Computed values

Calculations on monoclinic KAgAcScSe4 (P2/m, monoclinic) with WC yield a mean electron mass of 0.54 electron masses.
Calculations on tetragonal BaCaSbF (P4/nmm, tetragonal) with GGA-PBEsol yield a mean electron mass of 0.76 electron masses.
Calculations on CdBeZn2O4 (I-42m) with GGA-PBEsol yield a mean electron mass of 0.21 electron masses.
Calculations on InAl2Ga3N6 (P1) with MN15-L yield a mean electron mass of 0.21 electron masses.
Calculations on orthorhombic SrAlGaPo4 (I222, orthorhombic) with HISS yield a mean electron mass of 0.22 electron masses.
Calculations on CsLi2SeCl (I4mm) with SCAN+rVV10 (remark: doubtful) yield a mean electron mass of 0.53 electron masses.
Calculations on trigonal ordered Cd0.5Hg0.5Be2S3 (P3m1, trigonal) with GGA-PBEsol yield a mean electron mass of 0.33 electron masses.
Calculations on monoclinic ordered AuInS1.5Se0.5 (C2, monoclinic) with rev-vdW-DF2 yield a mean electron mass of 0.44 electron masses.
With mTASK, we obtain for tetragonal RbAuS2 (P4/mbm, tetragonal) a mean electron mass of 0.80 electron masses.
With HLE17, we obtain for MgPb2SSe2 (Cmc21) a mean electron mass of 0.27 electron masses.
Calculations on monoclinic ordered CuAlSe0.5S1.5 (C2, monoclinic) with r²SCAN yield a mean electron mass of 0.25 electron masses.
With r²SCAN, we obtain for Sn3ZrSe8 (P-3m1) a mean electron mass of 0.53 electron masses.
Calculations on tetragonal ordered Sn0.8Ge0.2Te (I4, tetragonal) with r²SCAN yield a mean electron mass of 0.19 electron masses.
Calculations on tetragonal CaMg2H6 (P4/mmm, tetragonal) with LAK yield a mean electron mass of 0.51 electron masses.
With r²SCAN+rVV10, we obtain for trigonal ordered Mg1.5Hg0.5PbS3 (P3m1, trigonal) a mean electron mass of 0.77 electron masses.
With BLYP, we obtain for monoclinic ordered PbGeSe0.5S0.5Te (Pm, monoclinic) (remark: doubtful) a mean electron mass of 0.58 electron masses.
With LAK, we obtain for cubic NaCa4B3N6 (Im-3m, cubic) a mean electron mass of 0.42 electron masses.
With r²SCAN, we obtain for SrCaSn2O6 (Imm2) a mean electron mass of 0.36 electron masses.
With r²SCAN, we obtain for monoclinic ordered Cs0.5Na0.5GeF3 (Pm, monoclinic) a mean electron mass of 1.00 electron masses.
With GGA-PBEsol, we obtain for Li2CaSnTe2Se2 (Fmm2) (remark: doubtful) a mean electron mass of 0.43 electron masses.
Calculations on cubic ScSeCl (F-43m, cubic) with r²SCAN (remark: doubtful) yield a mean electron mass of 1.36 electron masses.
Calculations on rhombohedral LuIn3C6N12 (R3, rhombohedral) with r²SCAN+SOC yield a mean electron mass of 0.93 electron masses.
With r²SCAN+D3(BJ), we obtain for trigonal H2AsPZrO6 (P3, trigonal) a mean electron mass of 2.10 electron masses.
With TASK, we obtain for orthorhombic Li2RbPSe2S2 (Fmm2, orthorhombic) a mean electron mass of 0.72 electron masses.
With mBJ, we obtain for Be2STe (I-42d) (remark: doubtful) a mean electron mass of 0.38 electron masses.
With GGA-PBEsol, we obtain for trigonal InAl2SbAs2 (P3m1, trigonal) (remark: doubtful: the gap is so narrow that the bands may be inverted) a mean electron mass of 0.05 electron masses.
Calculations on hexagonal YHI2 (P6_3/mmc, hexagonal) with rVV10 yield a mean electron mass of 0.73 electron masses.
With LDA, we obtain for trigonal TiAs2O6Cl2 (P-3, trigonal) a mean electron mass of 2.24 electron masses.
With GGA-PBEsol, we obtain for rhombohedral CsRb2Au3P2 (R-3m, rhombohedral) (remark: doubtful) a mean electron mass of 0.31 electron masses.
Calculations on tetragonal MgGa2PbN4 (I-42m, tetragonal) with r²SCAN yield a mean electron mass of 0.12 electron masses.
Calculations on ZnSc2GeN4 (Pm) with LMBJ yield a mean electron mass of 0.31 electron masses.
With r²SCAN, we obtain for rhombohedral LiSc2NbO6 (R3, rhombohedral) (remark: doubtful) a mean electron mass of 2.48 electron masses.